Calculated properties

Q: What does r2SCAN+rVV10 give for SF4 over Ir(111) partly covered by a (2×2) O adlayer of one-quarter monolayer in fcc threefold hollows (molecularly adsorbed at 0.98 per nm²) (remark: not checked against measurements; at best metastable, as a reacted form is lower in r2SCAN+rVV10)?
A: The adsorption energy, defined as E(adsorbate/surface) − E(surface) − E(free adsorbate) is -0.82 eV.

Task: estimate the HSE06-D3//r2SCAN+rVV10 result for PhSH adsorbed on hydroxylated α-Al2O3(0001), with 15.3 bridging OH per nm² (molecularly adsorbed at 0.73 per nm²) (remark: not checked against measurements).
Answer: adsorption energy, defined as E(adsorbate/surface) − E(surface) − E(free adsorbate) -0.90 eV

Q: What does r2SCAN+rVV10//rev-vdW-DF2 give for adsorbed C2H2 on Al/Rh-terminated RhAl(110) (remark: the same calculation in rev-vdW-DF2 missed its lab check)?
A: The energy of adsorption (negative = exothermic) is -2.67 eV and the formation energy w.r.t. CH4(g) + H2(g) is 2.24 eV.

Task: estimate the HSE06-D3//r2SCAN+rVV10 result for SiMe3Cl adsorbed on hydroxylated wurtzite ZnO(0001), with 5.6 bridging OH per nm² (molecularly adsorbed at 0.92 per nm²) (remark: not checked against measurements; the slab has an unscreened polarization field; at best metastable, as a reacted form is lower in r2SCAN+rVV10).
Answer: adsorption energy, defined as E(adsorbate/surface) − E(surface) − E(free adsorbate) -0.68 eV

Q: What does r2SCAN+rVV10 give for SiPh(OMe)3 adsorbed on TiN(111), with a full layer of NH in the places of the next N (molecularly adsorbed at 0.68 per nm²) (remark: not checked against measurements; an idealized termination)?
A: The adsorption energy, defined as E(adsorbate/surface) − E(surface) − E(free adsorbate) is -0.88 eV.

Task: estimate the vdW-DF2 result for SiHCl3/RuAl(110), clean surface (molecularly adsorbed at 1.00 per nm²) (remark: the same calculation in r2SCAN+rVV10 missed its lab check; at best metastable, as a reacted form is lower in r2SCAN+rVV10).
Answer: adsorption energy, defined as E(adsorbate/surface) − E(surface) − E(free adsorbate) -0.42 eV

Q: What does HSE06-D3//r2SCAN+rVV10 give for atomic O adsorbed on diamond(111), with one H on each top C atom (coverage 1.14 per nm²) (remark: not checked against measurements; the gap nearly closes, so it's sensitive to the cell and method; at best metastable, as a reacted form is lower in r2SCAN+rVV10)?
A: The adsorption energy, defined as E(adsorbate/surface) − E(surface) − E(free adsorbate) is -0.13 eV and the binding energy relative to ½ O2 (negative = more stable than ½ O2) is 2.58 eV.

Task: estimate the r2SCAN+rVV10//rev-vdW-DF2 result for MoCl4 adsorbed on Mo(110) precovered with 8.0 Cl per nm² (1.12 nm² cell) (remark: the same calculation in rev-vdW-DF2 missed its lab check on clean surfaces; the layer rearranges into a higher form than its reference, and a lower one may exist; an adsorbed state may be short-lived).
Answer: energy of adsorption (negative = exothermic) -0.53 eV

Task: estimate the ωB97M-V//r2SCAN+rVV10 result for SiH3(NEt2) adsorbed on hydroxylated anatase TiO2(001), with 4.7 terminal OH per nm² (molecularly adsorbed at 0.78 per nm²) (remark: not checked against measurements; the real surface's reconstruction is left out; at best metastable, as a reacted form is lower in r2SCAN+rVV10).
Answer: adsorption energy, defined as E(adsorbate/surface) − E(surface) − E(free adsorbate) -0.93 eV

Q: What does RPBE-D3//r2SCAN+rVV10 give for AlCl3/InP(110), clean surface (molecularly adsorbed at 0.68 per nm²) (remark: the same calculation in r2SCAN+rVV10 missed its lab check; counts from the monomer, though the vapour can be largely dimers)?
A: The adsorption energy, defined as E(adsorbate/surface) − E(surface) − E(free adsorbate) is -2.03 eV.

Q: What does r2SCAN+rVV10 give for H2S adsorbed on bare GaAs(110) (coverage 0.74 per nm², intact) (remark: this method missed its lab check)?
A: The adsorption energy, defined as E(adsorbate/surface) − E(surface) − E(free adsorbate) is -0.86 eV.

Q: What does RPA+rSE@PBEsol//r2SCAN+rVV10 give for WF6 on α-cristobalite SiO2(101) with 2.4 trimethylsiloxy and 2.4 OH groups per nm² (molecularly adsorbed at 0.61 per nm²) (remark: not checked against measurements; one of several forms of this termination)?
A: The adsorption energy, defined as E(adsorbate/surface) − E(surface) − E(free adsorbate) is -0.38 eV.

Q: What does rev-vdW-DF2 give for CH4 on Ru(10-11) (remark: this method missed its lab check)?
A: The energy of adsorption (negative = exothermic) is -0.18 eV.

Q: What does RPBE-D3//r2SCAN+rVV10 give for OH adsorbed on bare bixbyite-structured Y2O3(111) (molecularly adsorbed at 0.52 per nm²) (remark: not checked against measurements)?
A: The adsorption energy, defined as E(adsorbate/surface) − E(surface) − E(free adsorbate) is -2.31 eV.

Q: What does rev-vdW-DF2 give for Cr(acac)3 adsorbed on bare Cu(111) (coverage 0.67 per nm², intact) (remark: the same calculation in r2SCAN+rVV10 missed its lab check; partly dissociated, with a bond stretched by over 18%)?
A: The adsorption energy, defined as E(adsorbate/surface) − E(surface) − E(free adsorbate) is -0.63 eV.

Q: What does optB88-vdW//rev-vdW-DF2 give for HF adsorbate on Al3Ta(110), Al-terminated (remark: the same calculation in rev-vdW-DF2 missed its lab check)?
A: The energy of adsorption (negative = exothermic) is -0.31 eV.